Simulation summary

crystal  space group  case  method  remark  result
theta-Al2O3  -  oxygen-site nitrogen (N_O), charge 0, spin 1/2, on the O site with 3 Al at a mean 1.79 Å, about Cs symmetry, nucleus: O with 4 Al at 1.79 to 2.00 Å, 2.86 Å from the atom with the most spin, mean of 2 alike  r²SCAN on HSE06 geometries  in a test radical the isotropic part was over 25% off the all-electron value  ¹⁷O isotropic hyperfine coupling constant -0.97 MHz; ¹⁷O axial hyperfine parameter b with A∥ = a + 2b -1.37 MHz
monoclinic ZnGaInO4  P2/m  vacancy on the indium sublattice (V_In), Ga and Zn ordered in rows, charge 0, spin 1/2, on the In site with 6 O at a mean 2.19 Å, about C1 symmetry, nucleus: O with 1 Ga at 1.87 Å and 2 Zn at 1.95 to 1.97 Å, 3.55 Å from the atom with the most spin  HSE  the state is in doubt  ¹⁷O isotropic hyperfine coupling constant -3.43 MHz; ¹⁷O axial hyperfine parameter b with A∥ = a + 2b -2.33 MHz; ¹⁷O NQCC 2.89 MHz; asymmetry parameter η 0.83; ∫(ρ↑ − ρ↓) dV over the atom's Voronoi cell 0.012 electrons; s-orbital spin population in the atom's PAW sphere 0.001 electrons
HfZrO4  Pc  La on Zr's site, polar orthorhombic phase, Hf and Zr in alternate (001) planes, charge +1, spin 1, about C1 symmetry, nucleus: O with 2 Zr at 2.15 to 2.22 Å, 1 Hf at 2.23 Å and 1 O at 2.31 Å, with the most spin  r²SCAN on HSE06 geometries  a lower, rearranged state exists; the defect's images may have set the spin's place; in a test radical the isotropic part was over 25% off the all-electron value  ¹⁷O isotropic hyperfine coupling constant -40.5 MHz; ¹⁷O axial hyperfine parameter b with A∥ = a + 2b -42.6 MHz
alpha-quartz SiO2  P3221  C on Si's site next to a vacancy of Si, charge -3, spin 1/2, about C1 symmetry, nucleus: O with 1 Si at 1.60 Å, with the most spin  DD-PBE0 on HSE06 geometries  HSE06, which gave the structure, may spread the hole too far  ¹⁷O isotropic hyperfine coupling constant -98.3 MHz; ¹⁷O axial hyperfine parameter b with A∥ = a + 2b -106 MHz; ¹⁷O NQCC -11.4 MHz; ∫(ρ↑ − ρ↓) dV over the atom's Voronoi cell 0.685 electrons
o-HfO2  Pca21  oxygen-site nitrogen (N_O), charge 0, spin 1/2, on the O site with 3 Hf at a mean 2.10 Å, about C1 symmetry, nucleus: O with 3 Hf at 2.03 to 2.14 Å, 2.81 Å from the atom with the most spin  DD-PBE0 on HSE06 geometries  the electron may be partly the host's own  ¹⁷O isotropic hyperfine coupling constant -9.19 MHz; ¹⁷O axial hyperfine parameter b with A∥ = a + 2b -4.08 MHz; ¹⁷O NQCC 1.93 MHz; ∫(ρ↑ − ρ↓) dV over the atom's Voronoi cell 0.023 electrons
tetragonal TiSrO3  -  vacancy on the titanium sublattice (V_Ti), charge -3, spin 1/2, about C1 symmetry, nucleus: O with 2 Ti at 1.97 to 2.07 Å and 3 Sr at 2.70 to 2.80 Å, 2.33 Å from the atom with the most spin  DD-PBE0 on HSE06 geometries  this charge is never the stable one; some of the distortion may be the host's own  ¹⁷O isotropic hyperfine coupling constant -44.2 MHz; ¹⁷O axial hyperfine parameter b with A∥ = a + 2b -46.7 MHz; ¹⁷O NQCC -4.43 MHz; ∫(ρ↑ − ρ↓) dV over the atom's Voronoi cell 0.290 electrons